| compound | system | theory | remark | energy relative to the wz film [meV per formula unit] |
|---|---|---|---|---|
| layered hexagonal (held flat) ZnO | clamped to the wurtzite phase's (0001) plane at -2% biaxial strain | LDA | not checked against measurements | 404.8 |
| layered hexagonal GaN alloyed with Gd (16.7% of the cation sublattice), flat layers imposed | clamped to the wurtzite phase's (0001) plane at +1% biaxial strain, one quasi-random Ga40Gd8N48 cell | HSE06 on r²SCAN+rVV10 geometries | not checked against measurements | 420.3 |
| layered hexagonal GaN alloyed with Sc (8.33% of the cation sublattice), flat layers imposed | clamped to the wurtzite phase's (0001) plane at -2% biaxial strain, one quasi-random Ga44Sc4N48 cell | r2SCAN | not checked against measurements | 603.7 |
| layered hexagonal (held flat) GaN with In on 33.3% of the cation sites | clamped to the wurtzite phase's (0001) plane at +1% biaxial strain, one quasi-random Ga32In16N48 cell | r²SCAN+rVV10 | not checked against measurements | 471.3 |
| layered hexagonal (held flat) Al0.67Sc0.33N with La on 8.33% of the cation sites | clamped to the wurtzite phase's (0001) plane at +1% biaxial strain, one quasi-random Al28Sc16La4N48 cell | PBEsol | not checked against measurements | 205.4 |
| layered hexagonal (held flat) AlN with In on 16.7% of the cation sites | clamped to the wurtzite phase's (0001) plane at +2% biaxial strain, one quasi-random Al40In8N48 cell | r²SCAN+rVV10 | not checked against measurements | 367.4 |
| layered hexagonal GaN alloyed with Sc (33.3% of the cation sublattice), flat layers imposed | clamped to the wurtzite phase's (0001) plane at -1% biaxial strain, one quasi-random Ga32Sc16N48 cell | r²SCAN+rVV10 | not checked against measurements | 380.8 |
| layered hexagonal Al0.75Sc0.25N alloyed with Ga (16.7% of the cation sublattice), flat layers imposed | clamped to the wurtzite phase's (0001) plane at 0% biaxial strain, one quasi-random Al28Sc12Ga8N48 cell | LDA | not checked against measurements | 295.2 |